Calculated properties

We ran r²SCAN+rVV10 on Na2Pb3S4 (space group R-3m) and found that its mass density is 5.88 g/cm^3, its energy above the convex hull of competing phases is 22 meV atom⁻¹ and its cohesive energy is 3.49 eV per atom. We ran DFT (r2SCAN) on half-Heusler ScRhTe and found that its mass density is 7.40 g/cm^3, its energy above the convex hull of competing phases is -83 meV atom⁻¹ and its cohesive energy is 5.11 eV per atom. Experiment gives Y2Fe17 (Th2Ni17 type, P63/mmc) a density of 7.267 g/cm³ (X-ray density). When rhombohedral Y2Fe17 (space group R-3m) is calculated with DFT (r2SCAN), the mass density is 7.17 g/cm^3, the energy above the convex hull of competing phases is 12 meV atom⁻¹, the cohesive energy is 4.60 eV per atom and the total DOS at the Fermi energy is 0.49 per eV per atom. We ran r²SCAN+rVV10 on chalcopyrite magnesium silicon arsenide and found that its mass density is 3.62 g/cm^3, its energy above the convex hull of competing phases is -21 meV atom⁻¹ and its cohesive energy is 3.60 eV per atom. When NaCo2Al9 (space group P6/mmm) is calculated with DFT (r2SCAN), the mass density is 3.12 g/cm^3, the energy above the convex hull of competing phases is -15 meV atom⁻¹, the cohesive energy is 3.85 eV per atom and the total DOS at the Fermi energy is 0.20 per eV per atom. When LiScCr2O8 (space group I-4m2) is calculated with r²SCAN+U, the mass density is 3.42 g/cm^3 and the energy above the convex hull of competing phases is 10 meV atom⁻¹. We ran DFT (r2SCAN) on Zr2TiGeO8 (space group P2) and found that its mass density is 5.38 g/cm^3, its energy above the convex hull of competing phases is 101 meV atom⁻¹ and its cohesive energy is 6.62 eV per atom. We ran r²SCAN+U on Sr4Ni3O9 (space group P321) and found that its mass density is 5.55 g/cm^3 and its energy above the convex hull of competing phases is -5 meV atom⁻¹. When RhIn2 (space group P4/mmm) is calculated with DFT (r2SCAN), the mass density is 8.72 g/cm^3, the energy above the convex hull of competing phases is 17 meV atom⁻¹, the cohesive energy is 3.84 eV per atom and the total DOS at the Fermi energy is 0.46 per eV per atom. We ran r²SCAN+rVV10 on GdIrSb (space group Pnma) and found that its mass density is 12.25 g/cm^3, its energy above the convex hull of competing phases is -22 meV atom⁻¹, its cohesive energy is 5.87 eV per atom and its total DOS at the Fermi energy is 0.43 per eV per atom. When Pd6C (space group C2/c) is calculated with DFT (r2SCAN), the mass density is 11.04 g/cm^3, the cohesive energy is 4.56 eV per atom and the total DOS at the Fermi energy is 0.342 per eV per atom. We ran r²SCAN+rVV10 on TiTa2C (space group Cmmm) and found that its mass density is 11.69 g/cm^3, its energy above the convex hull of competing phases is 166 meV atom⁻¹, its cohesive energy is 7.72 eV per atom and its total DOS at the Fermi energy is 0.58 per eV per atom. We ran r²SCAN+rVV10 on ZnInAlTe4 (space group I-4) and found that its mass density is 5.28 g/cm^3, its energy above the convex hull of competing phases is -1 meV atom⁻¹ and its cohesive energy is 3.08 eV per atom. When CdSc2Se4 (space group Fd-3m) is calculated with r²SCAN+rVV10, the mass density is 4.86 g/cm^3, the energy above the convex hull of competing phases is -3 meV atom⁻¹ and the cohesive energy is 4.56 eV per atom. We ran DFT (r2SCAN) on Zr6N5 (space group C2/m) and found that its mass density is 7.06 g/cm^3, its energy above the convex hull of competing phases is 0 meV atom⁻¹, its cohesive energy is 7.08 eV per atom and its total DOS at the Fermi energy is 0.38 per eV per atom. We ran DFT (r2SCAN) on Cr47C48As (space group P-62m) and found that its mass density is 6.51 g/cm^3, its energy above the convex hull of competing phases is 155 meV atom⁻¹, its cohesive energy is 5.40 eV per atom and its total DOS at the Fermi energy is 0.33 per eV per atom. We ran revTPSS on ordered NiGe0.25Si0.75 (space group P21/m) and found that its mass density is 6.76 g/cm^3 and its total DOS at the Fermi energy is 0.25 per eV per atom. When NH4PbI3 (space group Pnma) is calculated with r²SCAN+rVV10, the mass density is 4.79 g/cm^3, the energy above the convex hull of competing phases is 2 meV atom⁻¹ and the cohesive energy is 2.98 eV per atom. When Li2Mn2(PO4)3 (space group P21/c) is calculated with r²SCAN+U, the mass density is 3.24 g/cm^3 and the energy above the convex hull of competing phases is 8 meV atom⁻¹. We ran DFT (r2SCAN) on HoGaO3 (space group Pnma) and found that its mass density is 8.62 g/cm^3 and its energy above the convex hull of competing phases is 27 meV atom⁻¹. We ran DFT (r2SCAN) on Ta2P4O15 (space group P21) and found that its mass density is 4.10 g/cm^3, its energy above the convex hull of competing phases is 39 meV atom⁻¹ and its cohesive energy is 5.97 eV per atom. We ran DFT (r2SCAN) on SrLaInO4 (space group Pmc21) and found that its mass density is 6.35 g/cm^3, its energy above the convex hull of competing phases is 53 meV atom⁻¹ and its cohesive energy is 5.59 eV per atom. In the lab, Cs2V5O13 (I4mm) shows a density of 3.39 g/cm³ (tetragonal). When Cs2V5O13 (space group I4mm) is calculated with r²SCAN+U, the mass density is 3.38 g/cm^3 and the energy above the convex hull of competing phases is -2 meV atom⁻¹. When FeZrF6 (space group P-1) is calculated with r²SCAN+U, the mass density is 3.49 g/cm^3 and the energy above the convex hull of competing phases is 20 meV atom⁻¹.